r2SCAN run on tetragonal NaAlSe2 in I-42d, #122 finished: m_h* (harmonic average over directions) = 0.639 m0
PBEsol run on tetragonal MnCo5Ga4(110) slab in P4/mmm, #123, 8.0-Å-thick slab finished: computed E_gap = 0.00 eV
r2SCAN+rVV10 run on orthorhombic La2Pd3IrSn4 in C222, #21, Pd-site In (4-fold site), 1/9 substitution (remark: doubtful: it includes the strain energy of another functional's geometry) finished: energy of substitution = 1.20 eV
HSE06 run on CuInS2 in R3m, (11-20) surface, 5.8 Å film finished: computed direct band gap = 1.161 eV [experiment: bulk CuInS2 (I-42d): band gap 1.53 eV (bulk)]
r2SCAN run on SrMg2CrN4 in Pmn21, (110) surface, 8.8 Å film finished: electron affinity = 0.94 eV
r2SCAN+D3(BJ)-ATM run on HfSTe in P21/m, N substituting for S, 1 in 8 finished: energy of substitution = 0.74 eV
r2SCAN run on orthorhombic HfZrSi2 in Amm2, #38, Si-site Ge (next to 4 Hf, 2 Si and 3 Zr), 1/12 substitution finished: energy of substitution = 0.34 eV
r2SCAN+D3(BJ) run on monoclinic Sr6TeSe2I6 in C2/m, #12 (remark: doubtful) finished: effective mass of electrons = 0.70 m0